Relaxed structures from a DFT study of one Zr atom on free-standing monolayer h-BN with a Stone-Wales defect

They can include metastable forms and reference structures, such as a clean host or a free molecule. Learned potentials proposed many of the starting structures, and made any amorphous part.

A slab (B36N36Zr, net moment 2 μB), relaxed in r2SCAN+rVV10:
73
Lattice="14.9964 0 0 -7.4982 12.9873 0 0 0 14" pbc="T T F"
B 4.353 0.354 5.909
B 6.847 0.357 5.913
B 9.342 0.357 5.916
B 11.836 0.354 5.912
N 4.347 1.799 5.937
N 6.845 1.8 5.927
N 9.343 1.8 5.929
N 11.841 1.799 5.938
B 5.597 2.522 5.937
B 8.094 2.522 5.934
B 10.591 2.522 5.939
N -1.904 3.966 5.935
N 0.596 3.981 5.891
N 3.096 3.966 5.936
N 5.595 3.965 5.943
N 8.094 3.965 5.943
N 10.593 3.965 5.943
B -0.655 4.694 5.907
B 1.847 4.694 5.908
B 4.347 4.688 5.936
B 6.845 4.686 5.944
B 9.343 4.686 5.944
B 11.841 4.688 5.935
N -3.154 6.13 5.922
N -0.655 6.133 5.897
N 1.847 6.133 5.899
N 4.346 6.129 5.925
N 6.845 6.129 5.942
N 9.344 6.129 5.941
B 5.595 6.85 5.932
B 8.094 6.85 5.943
B 10.593 6.85 5.929
B -1.905 6.852 5.907
B 0.596 6.853 5.895
B 3.097 6.852 5.911
N -4.403 8.293 5.922
N -1.903 8.294 5.9
N 0.596 8.295 5.892
N 3.095 8.294 5.906
N 5.595 8.293 5.926
N 8.094 8.293 5.942
B -3.152 9.013 5.907
B -0.654 9.015 5.894
B 1.846 9.015 5.898
B 4.344 9.013 5.913
B 6.844 9.012 5.937
B 9.345 9.012 5.934
N -5.651 10.456 5.934
N -3.15 10.455 5.898
N -0.653 10.457 5.893
N 1.845 10.457 5.897
N 4.342 10.455 5.904
N 6.843 10.456 5.936
B -4.397 11.174 5.907
B -1.901 11.178 5.896
B 0.596 11.179 5.899
B 3.093 11.178 5.901
B 5.589 11.174 5.911
N -4.388 12.614 5.891
N -1.899 12.621 5.901
N 0.596 12.622 5.908
N 3.091 12.621 5.906
N 5.581 12.614 5.893
B 1.867 0.345 5.96
B 14.322 0.345 5.96
N -0.654 1.8 5.974
N 1.846 1.8 5.974
B 0.596 2.546 5.96
B 3.106 2.528 5.958
B 13.082 2.528 5.958
B 8.094 11.167 5.957
N -6.902 12.622 5.973
Zr 0.593 1.075 8.109
